Simulation summary

Mg2CdZn3O6 (space group Pmmm, no. 47), -1.6% biaxial strain in the (001) plane | PBE0@PBE | theoretical E_g: 3.31 eV